Computed values

Nb2CoNiSi2 (R-3m) | DFT (PBEsol) | single-crystal elastic constant C33 250.5 GPa | single-crystal elastic constant C44 58.15 GPa | Poisson's ratio (Voigt–Reuss–Hill average) 0.358 | longitudinal sound speed in the polycrystalline material 6.224 km/s | S-wave velocity of the polycrystalline material 2.929 km/s | ΘD (elastic) 397.4 K
Pb3ZnSe4 (P-43m, no. 215) | GFN1-xTB (tight binding) (remark: without LO-TO splitting) | ω_max(Γ) 158 cm⁻¹
LaRhIn4Si2 (P4/mmm, no. 123) | HSE06 hybrid DFT | single-crystal elastic constant C33 129.0 GPa | single-crystal elastic constant C44 45.36 GPa | Poisson's ratio (Voigt–Reuss–Hill average) 0.340 | longitudinal sound speed in the polycrystalline material 4.173 km/s | S-wave velocity of the polycrystalline material 2.057 km/s | ΘD (elastic) 245.1 K
Fr3RbAg4 (Pmmm, no. 47) | DFT (PBEsol) | DOS near EF (about ±0.2 eV) 0.063 states/eV per atom | Hill shear modulus 6.00 GPa | modulus of elasticity (Hill average) 15.11 GPa | Poisson's ratio (Voigt–Reuss–Hill average) 0.259 | longitudinal sound speed in the polycrystalline material 1.730 km/s | S-wave velocity of the polycrystalline material 0.987 km/s